DFT results

With r2SCAN, we obtain for ScTaO4 (#36) (remark: doubtful: it includes the strain energy of another functional's geometry) a formation energy of -3.3 eV per atom. With r2SCAN, we obtain for CdZnO2 (#156) (remark: doubtful: it includes the strain energy of another functional's geometry) a formation energy of -1.4 eV per atom. Calculations on V4GaO8 (#216) with r2SCAN yield a volume of 10 Å³ per atom. Calculations on Ba2Sn2Se3Te3 (Cm) with PBEsol yield a volume of 34 Å³ per atom.